Simulation summary

r2SCAN gives ordered In0.5Al0.5N (space group I-42d) (remark: without LO-TO splitting) a top zone-centre optical mode of 702 cm⁻¹. r2SCAN predicts that barium copper iridium oxide (Ba2CuIrO6) (space group I4/m) (remark: without LO-TO splitting) has a top zone-centre optical mode of 710 cm⁻¹.